Computed values

the reaction Cu(Me-amd)* → Cu* + Me-amd* on Al-terminated θ-CuAl2(001) precovered with 15.7 Al per nm², 1.46 nm² cell, Me-amd: N,N'-dimethylacetamidinate
functional: r2SCAN+rVV10//rev-vdW-DF2
remark: the same calculation in rev-vdW-DF2 missed its lab check on clean surfaces' barriers; the surface itself rearranges; an adsorbed state may be short-lived
activation barrier relative to the adsorbed reactant: 0.51 eV

the reaction cyclo[CH(SiCl2)CHCHCHCH]* → cyclo[CH(SiCl)CHCHCHCH]* + Cl* on Si-terminated C49-TiSi2(021) (axes a < c < b)
functional: optB88-vdW//rev-vdW-DF2
remark: the same calculation in rev-vdW-DF2 missed its lab check
activation barrier relative to the adsorbed reactant: 0.32 eV

decomposition of surface-bound CH2CH to surface-bound CH2 and CH on aluminum-terminated NiAl(100)
functional: RPBE//rev-vdW-DF2
remark: only an estimate, as no saddle converged
activation barrier relative to the adsorbed reactant: 1.48 eV

reaction Ir(EtCp)(chd)* → Ir(cyclo[CH2CHCHCHCHCH])(EtCp)* + H* on Ir(211) precovered with 1.6 (EtCp) per nm², 1.82 nm² cell, chd: 1,3-cyclohexadiene
functional: rev-vdW-DF2
remark: this method missed its lab check on clean surfaces' barriers; an adsorbate's ring lies on the surface, and has nearly left its metal
activation barrier relative to the adsorbed reactant: 0.39 eV

HCHO* → HCO* + H* on Rh(111) precovered with 3.0 PF3/nm², 1.01 nm² cell
functional: rev-vdW-DF2
remark: this method missed its lab check on clean surfaces' barriers
activation barrier relative to the adsorbed reactant: 0.15 eV
E_a,rev (from separately adsorbed products): 0.65 eV
change in transition-state energy from the clean surface, with both energies relative to the gas: -0.01 eV

reaction CoCp(CO)2* → Co(CO)2* + (Cp)* on Co/Si-terminated CoSi(100) precovered with 6.4 Cl per nm², 1.56 nm² cell
functional: RPBE//rev-vdW-DF2
remark: the surface itself rearranges; the layer rearranges into a higher form than its reference, and a lower one may exist; DFT didn't follow the whole path; the reactant is unbound in this method, so this means little
activation barrier relative to the adsorbed reactant: 1.72 eV

splitting of surface-bound OH into adsorbed hydrogen and oxygen atoms on Al/Ru-terminated RuAl(110)
functional: RPBE//rev-vdW-DF2
activation barrier relative to the adsorbed reactant: 0.87 eV

reaction CH3CH2OH* → CH3CH2O* + H* on Ru(0001) precovered with 1.3 DMPD per nm², 1.59 nm² cell, dmpd: 2,4-dimethylpentadienyl
functional: optB88-vdW//rev-vdW-DF2
remark: the same calculation in rev-vdW-DF2 missed its lab check on clean surfaces' barriers
activation barrier relative to the adsorbed reactant: 0.64 eV
E_a,rev (from separately adsorbed products): 1.27 eV